Simulation summary

TlBiSeTe in R3m, (11-20) surface, 4.4 Å film by r²SCAN (remark: doubtful: it includes the strain energy of another functional's geometry) → surface energy γ 0.2 J/m2
PtCu6 in C2/m, (100) surface, 8.6 Å film by PBE → surface energy γ 1.4 J/m2
Ni₄Pd (10-11) surface in R-3m, 4.4 Å slab by MACE-MPA-0 (machine-learned potential) → surface energy γ 2.0 J/m2
ReSTe (0 0 1) surface in F-43m, 5.0 Å slab by PET-MAD-S 1.6 (machine-learned potential) → surface energy γ 0.6 J/m2
Nb₂Ru₉Ta (0001) surface in P-3m1, 20.0 Å slab by SevenNet-0 (machine-learned potential) → surface energy γ 2.1 J/m2
WAl12 in Im-3, (001) surface, 11.4 Å film by PBE → surface energy γ 1.2 J/m2
AsCaFe₂P (1 0 0) surface in I4mm, 3.9 Å slab by PBE (remark: doubtful) → surface energy γ 1.5 J/m2
Ag2CO3 in P21/m, (001) surface, 4.9 Å film by SevenNet-0 (machine-learned potential) → surface energy γ 0.3 J/m2
ZrWC2 in P-6m2, (11-20) surface, 6.1 Å film by PBEsol → surface energy γ 2.7 J/m2
Li5Sn2 in R-3m, (0001) surface, 6.6 Å film by PBEsol → surface energy γ 0.8 J/m2
orthorhombic dimolybdenum carbide (0 0 1) surface, 5.2 Å slab by PBE → surface energy γ 2.8 J/m2
CdSr (1 1 0) surface in Pm-3m, 16.9 Å slab by r²SCAN → surface energy γ 0.6 J/m2
Lu₂N₄O₃Si₃ (1 0 0) surface in P-42₁m, 11.4 Å slab by PBEsol (remark: doubtful: it includes the strain energy of another functional's geometry) → surface energy γ 2.5 J/m2
CrSi2-type tantalum digermanide (0001) surface, 9.1 Å slab by MACE-MPA-0 (machine-learned potential) → surface energy γ 1.5 J/m2
2H-silver (0001) surface, 19.1 Å slab by r²SCAN (remark: doubtful: it includes the strain energy of another functional's geometry) → surface energy γ 0.9 J/m2 [experiment: Ag (Fm-3m): mean surface energy = 1.14 J/m² (crystal-vapour)]
ZrMoIr2Si2 in Pmn21, (100) surface, 7.6 Å film by LDA (remark: doubtful: it includes the strain energy of another functional's geometry) → surface energy γ 2.9 J/m2
Al₄Ni (1 1 0) surface in I4/m, 4.3 Å slab by PBE → surface energy γ 1.2 J/m2
ordered Cd₀.₅Hg₀.₅Se (11-20) surface in P3m1, 4.4 Å slab by PBE → surface energy γ 0.1 J/m2
AgO₄Sr₂ (0 0 1) surface in I4/mmm, 18.7 Å slab by MACE-MPA-0 (machine-learned potential) → surface energy γ 0.6 J/m2
rock-salt lead selenide (0 0 1) surface, 12.2 Å slab by SCAN (remark: doubtful: it includes the strain energy of another functional's geometry) → surface energy γ 0.2 J/m2
chromium(II) fluoride (0 1 0) surface in P2₁/c, 6.9 Å slab by PBEsol → surface energy γ 0.9 J/m2
Li2AuGa in F-43m, (110) surface, 6.5 Å film by r2SCAN+D3(BJ) (remark: doubtful: it includes the strain energy of another functional's geometry) → surface energy γ 1.2 J/m2
potassium (1 1 0) surface in Im-3m, 18.7 Å slab by PBEsol (remark: doubtful: it includes the strain energy of another functional's geometry) → surface energy γ 0.1 J/m2 [experiment: K (bcc, Im-3m): mean surface energy = 0.149 J/m²]
LuN in Fm-3m, (001) surface, 11.8 Å film by SevenNet-l3i5 (machine-learned potential) → surface energy γ 1.1 J/m2